First-principles data

At the LDA level, ZnMoF$_{6}$ in #148 shows a calculated band gap of 0.00 eV.